Simulation summary

a-SiO2/a-InGaZnO4 stack (model 2), Si atom (bonded to 3 O at 1.59 Å and 1 Cl at 2.12 Å; bonded to the added Cl; 1.8 Å into the amorphous SiO2 from the interface) at an O vacancy with added Cl (charge +1; 0.4 Å into the amorphous SiO2 from the interface) in a stack | PBEsol ΔSCF on HSE06 geometries (remark: atoms' shifts narrowly missed their lab check; one small model of the interface; includes a wider rearrangement of the stack; the frozen core made Si's shifts 12% too large in test molecules) | core-level Si 2p binding-energy shift (relative to the same atom without the defect): 0.75 eV | initial-state part of the Si 2p shift (relative to the same atom without the defect): 0.87 eV | final-state (screening) part of the Si 2p shift (relative to the same atom without the defect): -0.12 eV
SiO2 on 4H-SiC(1-100), Si atom (bonded to 4 O at 1.58 to 1.81 Å; 3.9 Å from the defect's centre; 3.0 Å into the amorphous SiO2 from the interface) at an O vacancy (charge +1; spin moment 1 μB; 4.6 Å into the amorphous SiO2 from the interface) in a stack | HSE06 ΔSCF (remark: atoms' shifts narrowly missed their lab check; one small model of the interface; the mean of any spin-split line; atoms move off their sites; the frozen core made Si's shifts 12% too large in test molecules; not converged with the cell's size) | core-level Si 2p binding-energy shift (relative to the same atom without the defect): 0.84 eV
SiO2 film on the Si(110) substrate, Si atom (bonded to 3 Si at 2.35 to 2.42 Å; 2.1 Å from the defect's centre; 8.8 Å into the Si from the interface) at a Si vacancy (charge -2; 8.6 Å into the Si from the interface) in a stack | PBEsol ΔSCF on HSE06 geometries (remark: atoms' shifts narrowly missed their lab check; one small model of the interface; the frozen core made Si's shifts 12% too large in test molecules) | core-level Si 2p binding-energy shift (relative to the mean line inside the Si without the defect): -0.81 eV | initial-state part of the Si 2p shift (relative to the mean line inside the Si without the defect): -0.63 eV | final-state (screening) part of the Si 2p shift (relative to the mean line inside the Si without the defect): -0.18 eV
amorphous HfO2 on amorphous SiO2, Si atom (bonded to 4 O at 1.59 to 1.71 Å; 3.8 Å from the defect's centre; 0.9 Å into the amorphous SiO2 from the interface) at interstitial O (charge 0; 0.7 Å into the amorphous SiO2 from the interface) in a stack | PBEsol ΔSCF on HSE06 geometries (remark: atoms' shifts narrowly missed their lab check; one small model of the interface; includes a wider rearrangement of the stack; atoms move off their sites; the frozen core made Si's shifts 12% too large in test molecules) | core-level Si 2p binding-energy shift (relative to the same atom without the defect): -0.08 eV | initial-state part of the Si 2p shift (relative to the same atom without the defect): -0.08 eV | final-state (screening) part of the Si 2p shift (relative to the same atom without the defect): 0.00 eV
4H-carborundum, Al_{Si}–C_{i} center, 4H polytype, charge -1, on the Si site with 4 C at 1.88 to 1.89 Å and the C site with 4 Si at 1.88 to 1.90 Å, atom: Si with 5 C at 1.85 to 1.93 Å, 1.9 Å from the defect | r2SCAN ΔSCF (remark: such values missed their lab check; the frozen core may make Si's shifts 10 to 20% too large) | core-level Si 2p binding-energy shift (relative to the same site in the perfect crystal): -0.60 eV | core-level Si 2p binding-energy shift (relative to the mean over Si's sites in the perfect crystal): -0.58 eV | initial-state part of the Si 2p shift (relative to the same site in the perfect crystal): -0.54 eV | final-state (screening) part of the Si 2p shift (relative to the same site in the perfect crystal): -0.06 eV
Mo(110)/a-SiO2/Mo(110) MIM structure with 1.8 added oxygen atoms per nm², Si atom (bonded to 3 O at 1.65 to 1.71 Å and 1 C at 1.84 Å; bonded to the added C; 3.0 Å into the amorphous SiO2 from the electrode's outer plane) at C on O's site (1.4 Å outside the electrode's outer plane) in a stack | r2SCAN ΔSCF (remark: atoms' shifts narrowly missed their lab check; one small model of the interface; the stack has a lower, rebuilt form; the frozen core made Si's shifts 12% too large in test molecules) | core-level Si 2p binding-energy shift (relative to the same atom without the defect): -0.92 eV
Si4O5N2 film on the Si(001) substrate, Si atom (bonded to 1 H at 1.47 Å, 2 O at 1.65 to 1.67 Å and 1 N at 1.78 Å; bonded to the added H; 2.5 Å into the amorphous Si4O5N2 from the interface) at an O vacancy with added H (charge -1; 2.1 Å into the amorphous Si4O5N2 from the interface) in a stack | PBEsol ΔSCF on HSE06 geometries (remark: atoms' shifts narrowly missed their lab check; one small model of the interface; the frozen core made Si's shifts 12% too large in test molecules) | core-level Si 2p binding-energy shift (relative to the same atom without the defect): -0.83 eV | initial-state part of the Si 2p shift (relative to the same atom without the defect): -0.72 eV | final-state (screening) part of the Si 2p shift (relative to the same atom without the defect): -0.11 eV
HfO2/SiO2/Si(001), Si atom (bonded to 3 O at 1.66 to 1.69 Å and 1 Hf at 2.75 Å; 1.5 Å from the defect's centre; 0.9 Å into the amorphous SiO2 from the SiO2/HfO2 interface nearest the channel's upper face) at an O vacancy (charge 0; 0.5 Å into the amorphous SiO2 from the SiO2/HfO2 interface nearest the channel's upper face) in a stack | HSE06 ΔSCF (remark: atoms' shifts narrowly missed their lab check; one small model of the interface; the frozen core made Si's shifts 12% too large in test molecules) | core-level Si 2p binding-energy shift (relative to the same atom without the defect): -1.89 eV
α-aluminium oxide (#167), Hf_{Al}–Si_{Al} center, charge -2, atom: Si with 3 O at 1.94 Å and 1 Al at 2.37 Å, part of the defect | PBEsol ΔSCF on r2SCAN geometries (remark: such values missed their lab check; the frozen core may make Si's shifts 10 to 20% too large) | core-level Si 2p binding-energy shift (relative to Si on Al's site at charge +1): -5.45 eV
a-Al2O3/a-SiO2 stack, Si atom (bonded to 3 O at 1.63 to 1.65 Å and 1 Si at 2.50 Å; 1.2 Å from the defect's centre; 3.8 Å into the amorphous SiO2 from the interface) at an O vacancy (charge 0; 2.9 Å into the amorphous SiO2 from the interface) in a stack | r2SCAN ΔSCF on HSE06 geometries (remark: atoms' shifts narrowly missed their lab check; one small model of the interface; the frozen core made Si's shifts 12% too large in test molecules) | core-level Si 2p binding-energy shift (relative to the same atom without the defect): -0.49 eV
ZrO2/SiO2/Si(001), Si atom (bonded to 2 O at 1.63 to 1.64 Å and 2 Si at 2.32 to 2.37 Å; 4.4 Å from the defect's centre; 0.5 Å into the Si from the Si/SiO2 interface at the channel's upper face) at interstitial H (charge +1; 1.0 Å into the amorphous SiO2 from the Si/SiO2 interface at the channel's upper face) in a stack | HSE06 ΔSCF (remark: atoms' shifts narrowly missed their lab check; one small model of the interface; the frozen core made Si's shifts 12% too large in test molecules) | core-level Si 2p binding-energy shift (relative to the same atom without the defect): 0.28 eV
SiO2 on Si3N4, Si atom (bonded to 3 N at 1.79 to 2.07 Å; 3.5 Å from the defect's centre; 6.2 Å into the amorphous Si3N4 from the other interface) at an N vacancy (charge -3; 4.6 Å into the amorphous Si3N4 from the interface) in a stack | HSE06 ΔSCF (remark: atoms' shifts narrowly missed their lab check; one small model of the interface; atoms move off their sites; the frozen core made Si's shifts 12% too large in test molecules; not converged with the cell's size) | core-level Si 2p binding-energy shift (relative to the same atom without the defect): -3.25 eV
Hf0.5Zr0.5O2/SiO2/Si(001), Si atom (bonded to 4 O at 1.57 to 1.70 Å; 3.5 Å from the defect's centre; 0.9 Å into the amorphous Hf0.5Zr0.5O2 from the SiO2/Hf0.5Zr0.5O2 interface nearest the channel's lower face) at an O vacancy (charge +2; 2.3 Å into the amorphous SiO2 from the SiO2/Hf0.5Zr0.5O2 interface nearest the channel's lower face) in a stack | r2SCAN ΔSCF on HSE06 geometries (remark: atoms' shifts narrowly missed their lab check; one small model of the interface; includes a wider rearrangement of the stack; atoms move off their sites; a final state kept from drawing electrons into an empty level; the frozen core made Si's shifts 12% too large in test molecules; includes this model's interface dipole) | core-level Si 2p binding-energy shift (relative to the mean line inside the Si without the defect): 3.69 eV
SiO2 on (1-100) GaN, Si atom (bonded to 3 O at 1.62 to 1.65 Å and 1 Si at 2.41 Å; 1.3 Å from the defect's centre; 3.6 Å into the amorphous SiO2 from the interface) at an O vacancy (charge 0; 4.3 Å into the amorphous SiO2 from the interface) in a stack | PBEsol ΔSCF on HSE06 geometries (remark: atoms' shifts narrowly missed their lab check; one small model of the interface; the frozen core made Si's shifts 12% too large in test molecules) | core-level Si 2p binding-energy shift (relative to the mean line inside the amorphous SiO2 without the defect): -0.73 eV | initial-state part of the Si 2p shift (relative to the mean line inside the amorphous SiO2 without the defect): -0.16 eV | final-state (screening) part of the Si 2p shift (relative to the mean line inside the amorphous SiO2 without the defect): -0.57 eV
a-SiO2 on rutile-phase SnO2(101), Si atom (bonded to 4 O at 1.60 to 1.64 Å; 5.9 Å into the amorphous SiO2 from the interface) in a stack | PBEsol ΔSCF on HSE06 geometries (remark: atoms' shifts narrowly missed their lab check; one small model of the interface; the frozen core made Si's shifts 12% too large in test molecules) | core-level Si 2p binding-energy shift (relative to the mean line inside the amorphous SiO2): 0.02 eV | initial-state part of the Si 2p shift (relative to the mean line inside the amorphous SiO2): 0.02 eV | final-state (screening) part of the Si 2p shift (relative to the mean line inside the amorphous SiO2): 0.00 eV
pseudomorphic Si0.75Ge0.25 on Si(001), Si atom (bonded to 1 H at 1.68 Å, 3 Si at 2.33 to 2.34 Å and 1 Ge at 2.57 Å; bonded to the added H; 7.8 Å into the Si0.75Ge0.25 from the other interface) at interstitial H (charge -1; 7.8 Å into the Si0.75Ge0.25 from the interface) in a stack | HSE06 ΔSCF (remark: atoms' shifts narrowly missed their lab check; one small model of the interface; the frozen core made Si's shifts 12% too large in test molecules) | core-level Si 2p binding-energy shift (relative to the same atom without the defect): -0.42 eV
SiO2 on diamond(111), Si atom (bonded to 4 O at 1.60 to 1.63 Å; 4.6 Å into the amorphous SiO2 from the interface) in a stack | PBEsol ΔSCF on HSE06 geometries (remark: atoms' shifts narrowly missed their lab check; one small model of the interface; the frozen core made Si's shifts 12% too large in test molecules) | core-level Si 2p binding-energy shift (relative to the mean line inside the amorphous SiO2): 0.14 eV | initial-state part of the Si 2p shift (relative to the mean line inside the amorphous SiO2): 0.14 eV | final-state (screening) part of the Si 2p shift (relative to the mean line inside the amorphous SiO2): 0.00 eV
pseudomorphic Si0.5Ge0.5/Si(001), Si atom (bonded to 2 Si at 2.37 to 2.49 Å and 1 Ge at 2.44 Å; 1.9 Å from the defect's centre; 3.6 Å into the Si0.5Ge0.5 from the interface) at a Si vacancy (charge -2; 4.9 Å into the Si0.5Ge0.5 from the interface) in a stack | PBEsol ΔSCF on HSE06 geometries (remark: atoms' shifts narrowly missed their lab check; one small model of the interface; the frozen core made Si's shifts 12% too large in test molecules) | core-level Si 2p binding-energy shift (relative to the mean line inside the Si0.5Ge0.5 without the defect): -0.32 eV | initial-state part of the Si 2p shift (relative to the mean line inside the Si0.5Ge0.5 without the defect): 0.04 eV | final-state (screening) part of the Si 2p shift (relative to the mean line inside the Si0.5Ge0.5 without the defect): -0.36 eV
orthorhombic Hf0.5Zr0.5O2(100) slab supported on non-crystalline SiO2, Si atom (bonded to 3 O at 1.61 to 1.66 Å and 1 Si at 2.27 Å; 2.6 Å from the defect's centre; 1.6 Å into the amorphous SiO2 from the interface) at an O vacancy (charge 0; 0.6 Å into the amorphous SiO2 from the interface) in a stack | PBEsol ΔSCF on HSE06 geometries (remark: atoms' shifts narrowly missed their lab check; one small model of the interface; the alloy is an ordered stand-in; includes a wider rearrangement of the stack; the frozen core made Si's shifts 12% too large in test molecules) | core-level Si 2p binding-energy shift (relative to the same atom without the defect): -0.97 eV | initial-state part of the Si 2p shift (relative to the same atom without the defect): -0.64 eV | final-state (screening) part of the Si 2p shift (relative to the same atom without the defect): -0.33 eV
diamond-cubic germanium (#227), Si_{Ge}–Li_{i} center, at the measured lattice, charge +1, atom: Si with 4 Ge at 2.41 to 2.45 Å and 1 Li at 2.86 Å, part of the defect | PBEsol ΔSCF on r2SCAN geometries (remark: such values missed their lab check; one k-point can split like atoms by about 0.3 eV; the frozen core may make Si's shifts 10 to 20% too large) | core-level Si 2p binding-energy shift (relative to Si on Ge's site at charge 0): 0.27 eV
SiO2 on the polar faces of Al0.25Ga0.75N, added Si atom (bonded to 3 N at 1.89 to 1.95 Å; 0.5 Å into the Al0.25Ga0.75N from the interface at the metal face (0001) of Al0.25Ga0.75N) at a Ga dangling bond (backed by three N) with Si in place of the Ga (charge 0; 0.5 Å into the Al0.25Ga0.75N from the interface at the metal face (0001) of Al0.25Ga0.75N) in a stack | r2SCAN ΔSCF on HSE06 geometries (remark: atoms' shifts narrowly missed their lab check; one small model of the interface; the frozen core made Si's shifts 12% too large in test molecules; includes this model's interface dipole) | core-level Si 2p binding-energy shift (relative to the mean line inside the amorphous SiO2 without the defect): -2.57 eV
Si3N4/Al0.25Ga0.75N stack with interfaces on the polar Al0.25Ga0.75N faces, Si atom (bonded to 3 N at 1.73 to 1.78 Å and 1 Si at 2.44 Å; 1.4 Å from the defect's centre; 4.8 Å into the amorphous Si3N4 from the interface at the N face (000-1) of Al0.25Ga0.75N) at an N vacancy (charge +1; 5.3 Å into the amorphous Si3N4 from the interface at the N face (000-1) of Al0.25Ga0.75N) in a stack | HSE06 ΔSCF (remark: atoms' shifts narrowly missed their lab check; one small model of the interface; includes a wider rearrangement of the stack; the frozen core made Si's shifts 12% too large in test molecules) | core-level Si 2p binding-energy shift (relative to the mean line inside the amorphous Si3N4 without the defect): -0.61 eV